Cu3MgCo4O12 (space group Im-3) was studied in r2SCAN+U, where its E_form equals -1.0 eV per atom.
Ca3La2N4 (calcium lanthanum nitride) (space group C2/m) was studied in r2SCAN meta-GGA, where its E_form equals -1.1 eV per atom.
KErIn2I6 (potassium erbium indium iodide) (space group R3) was studied in r2SCAN+rVV10, where its E_form equals -1.1 eV per atom.
Within r2SCAN+rVV10, La3YS6 (space group R-3) is found to have an E_form of -2.5 eV per atom.
RuRh2Pt6 (space group C2/m) was studied in r2SCAN meta-GGA, where its E_form equals 0.0 eV per atom.
Within r2SCAN meta-GGA, PbTiO3 (lead titanium oxide) (space group P2/c) is found to have an E_form of -2.5 eV per atom. Measurements on PbTiO3 (distorted CaTiO3 type, P4mm) find a formation enthalpy of -286.5 kcal/mol (298 K).
ZrCuP2 (space group P4/nmm) was studied in r2SCAN meta-GGA, where its E_form equals -0.9 eV per atom.
SrIn4Ga3 intermetallic (space group P4/mmm) was studied in r2SCAN meta-GGA, where its E_form equals -0.3 eV per atom.
C19H17BrO2 (space group P21) was studied in r2SCAN+rVV10, where its E_form equals -0.1 eV per atom.
Pt5GeP (space group P4/mmm) was studied in r2SCAN meta-GGA, where its E_form equals -0.3 eV per atom.
K3SeF (space group Pm-3m) was studied in r2SCAN+rVV10, where its E_form equals -2.0 eV per atom.
C6H8ClNO2 (space group P-1) was studied in r2SCAN+rVV10, where its E_form equals -0.4 eV per atom.